orthorhombic CSi₅ [Cmc2₁]; BEEF-vdW; electronic density of states near the Fermi level (within about 0.4 eV): 0.073 states/eV per atom
monoclinic AsGa₄In₄N₇ [Pm], Cd_Ga (site 2 of 4), 25% Cd doping; WC+SOC; electronic density of states near the Fermi level (within about 0.4 eV): 0.108 states/eV per atom
La2Au3Ag [Fmmm]; DFT-r2SCAN; electronic density of states near the Fermi level (within about 0.4 eV): 0.714 states/eV per atom
trigonal BiNiTe [P3m1], P_Bi, 1 in every 9 substituted; BLYP; electronic density of states near the Fermi level (within about 0.4 eV): 0.466 states/eV per atom
tetragonal Pd₉Ti₂Y [P4/mmm], Pt_Pd (site 4 of 4), 1 in every 18 substituted; optB88-vdW; electronic density of states near the Fermi level (within about 0.4 eV): 0.335 states/eV per atom
monoclinic CoCu₅Ni₂ [Pm]; DFT-r2SCAN; electronic density of states near the Fermi level (within about 0.4 eV): 0.645 states/eV per atom; spin polarisation of the electronic states near the Fermi level: -49.01 %; largest single-site spin moment (m_max): 2.017 Bohr magnetons
cubic Co₅Zr [F4̄3m]; MN15-L; electronic density of states near the Fermi level (within about 0.4 eV): 1.033 states/eV per atom; spin polarisation of the electronic states near the Fermi level: -64.91 %; largest single-site spin moment (m_max): 2.103 Bohr magnetons
La2AlSi [Amm2]; MS1; electronic density of states near the Fermi level (within about 0.4 eV): 0.801 states/eV per atom
hexagonal N₆Nb₃Ta₂V [P6̄m2], Pb_Nb (site 2 of 2), 1 in every 12 substituted; DFT-PBEsol; electronic density of states near the Fermi level (within about 0.4 eV): 0.300 states/eV per atom
VW [Pm-3m], neutral B interstitial, 32-atom cell; DFT-HSE06; electronic density of states near the Fermi level (within about 0.4 eV): 0.661 states/eV per atom
La2PdCuGe2 [P-6m2], Si substituting for Ge (next to 3 Pd), 25% Si; MVS; electronic density of states near the Fermi level (within about 0.4 eV): 0.454 states/eV per atom
Th3Pt4 [R-3], Ir substituting for Pt (site 3 of 3), 6.25% Ir; DFT-HSE06; electronic density of states near the Fermi level (within about 0.4 eV): 0.485 states/eV per atom
Ti2Rh intermetallic [I4/mmm], K incorporated on the Ti sublattice, substituted fraction x = 1/18; r2SCAN+SOC; electronic density of states near the Fermi level (within about 0.4 eV): 0.743 states/eV per atom
monoclinic AgAuCuIn₃ [C2/m]; DFT-PBEsol; electronic density of states near the Fermi level (within about 0.4 eV): 0.338 states/eV per atom
tetragonal Al₅Ni₂RuTi₂ [P4/mmm], Ga_Al (13-fold site), 1 in every 20 substituted; DFT-HSE06; electronic density of states near the Fermi level (within about 0.4 eV): 0.402 states/eV per atom
tetragonal Si₂Ti₂V [P4/mbm], Ge_Si, 1 in every 12 substituted; BLYP; electronic density of states near the Fermi level (within about 0.4 eV): 0.665 states/eV per atom
tetragonal AlCu₂LaMg [I4̄m2], Ba_La, 1 in every 5 substituted; DFT-PBEsol; electronic density of states near the Fermi level (within about 0.4 eV): 0.724 states/eV per atom
HfVS2Te2 [P2/m], Sb substituting for Te, 1 in 8; HSE06+D3(BJ); electronic density of states near the Fermi level (within about 0.4 eV): 0.281 states/eV per atom; spin polarisation of the electronic states near the Fermi level: 28.52 %; total spin moment per cell: 6.188 Bohr magnetons; largest single-site spin moment (m_max): 1.742 Bohr magnetons
cubic Ba₂LiO₆Os [Fm3̄m]; SCAN; electronic density of states near the Fermi level (within about 0.4 eV): 0.537 states/eV per atom
tetragonal N₂VZr [I4₁/amd], Cr_V, 1 in every 8 substituted; DFT-r2SCAN (remark: not the ground state); electronic density of states near the Fermi level (within about 0.4 eV): 0.445 states/eV per atom; spin polarisation of the electronic states near the Fermi level: 48.53 %; total spin moment per cell: 17.91 Bohr magnetons; largest single-site spin moment (m_max): 2.560 Bohr magnetons
monoclinic AgAuTa₁₆ [C2/m]; DFT-HSE06; electronic density of states near the Fermi level (within about 0.4 eV): 0.654 states/eV per atom
orthorhombic CHf₂N₅Zr₄ [Pmmm], O_N (site 1 of 3), 1 in every 20 substituted; DFT-PBEsol; electronic density of states near the Fermi level (within about 0.4 eV): 0.312 states/eV per atom
tetragonal Ni₂Si₃V [P4̄m2], Bi_Si (site 1 of 3), 16.7% Bi doping; PBEsol+SOC (remark: doubtful: the average over energy may be far from the value at the Fermi level itself, and can even change the other way); electronic density of states near the Fermi level (within about 0.4 eV): 0.718 states/eV per atom
monoclinic AgAuGe₄P₄ [P2/c]; DFT-r2SCAN; electronic density of states near the Fermi level (within about 0.4 eV): 0.307 states/eV per atom
monoclinic Mo₃Re₂S₁₀ [Cm]; rev-vdW-DF2; electronic density of states near the Fermi level (within about 0.4 eV): 0.377 states/eV per atom
Os3As2 [P-3m1]; DFT-HSE06; electronic density of states near the Fermi level (within about 0.4 eV): 0.554 states/eV per atom
rhombohedral Au₂GaPdSc₄ [R3̄m]; DFT-r2SCAN; electronic density of states near the Fermi level (within about 0.4 eV): 0.649 states/eV per atom
orthorhombic AlCoIr₄Pt₆ [Amm2]; DFT-PBEsol (remark: not the ground state); electronic density of states near the Fermi level (within about 0.4 eV): 1.248 states/eV per atom; spin polarisation of the electronic states near the Fermi level: -10.52 %; largest single-site spin moment (m_max): 1.727 Bohr magnetons; alloy formation enthalpy from the Cmmm parent compounds Pt₃Ir₂Al and Pt₃Ir₂Co: 1.925 meV/atom
La5Al2Sn [I4/mcm]; HISS; electronic density of states near the Fermi level (within about 0.4 eV): 0.739 states/eV per atom
tetragonal Ge₄MoTaTi₄Zr₂ [I4mm]; DFT-HSE06; electronic density of states near the Fermi level (within about 0.4 eV): 0.553 states/eV per atom; alloy formation enthalpy from the P4mm parent compounds ZrTi₂TaGe₂ and ZrTi₂MoGe₂: 7.692 meV/atom
hexagonal Co₁₂P₇Sc₂ [P6̄]; DFT-r2SCAN (remark: doubtful: the average over energy may be far from the value at the Fermi level itself, and can even change the other way); electronic density of states near the Fermi level (within about 0.4 eV): 0.447 states/eV per atom; spin polarisation of the electronic states near the Fermi level: 10.66 %
monoclinic GeMo₅Nb₆ [C2/m], neutral Va_Nb (next to 1 Ge, 7 Mo and 6 Nb), 24-atom host supercell; r2SCAN+SOC; electronic density of states near the Fermi level (within about 0.4 eV): 0.724 states/eV per atom